With HSE06, we obtain for a Ba dopant on a Be site (Ba_Be) in wurtzite BeO (remark: this charge state isn't settled) a distance from the Ba atom to its nearest neighbour, O (charge +2) of 2.18 Å, a displacement of the Ba atom from the lattice site (charge +2) of 0.11 Å, a distance from the Ba atom to its nearest neighbour, O (charge +1) of 2.16 Å, a displacement of the Ba atom from the lattice site (charge +1) of 0.16 Å, a distance from the Ba atom to its nearest neighbour, O (charge 0) of 2.24 Å and a displacement of the Ba atom from the lattice site (charge 0) of 0.13 Å.

With r2SCAN, we obtain for a Ba dopant on a Hf site (Ba_Hf) in ordered Hf0.5Zr0.5O2 in Cmmm (remark: this charge state isn't settled) a distance from the Ba atom to its nearest neighbour, O (charge +2) of 2.39 Å, a displacement of the Ba atom from the lattice site (charge +2) of 0.82 Å, a distance from the Ba atom to its nearest neighbour, O (charge +1) of 2.42 Å, a displacement of the Ba atom from the lattice site (charge +1) of 1.02 Å, a distance from the Ba atom to its nearest neighbour, O (charge -1) of 2.39 Å and a displacement of the Ba atom from the lattice site (charge -1) of 0.52 Å.

With HSE06, we obtain for a Ba dopant on a Sn site (Ba_Sn) in tetragonal SnZn2O4 in P4_122 a distance from the Ba atom to its nearest neighbour, O (charge +3) of 2.48 Å, a displacement of the Ba atom from the lattice site (charge +3) of 1.16 Å, a distance from the Ba atom to its nearest neighbour, O (charge +1) of 2.33 Å, a displacement of the Ba atom from the lattice site (charge +1) of 1.54 Å, a distance from the Ba atom to its nearest neighbour, O (charge -1) of 2.34 Å and a displacement of the Ba atom from the lattice site (charge -1) of 0.46 Å.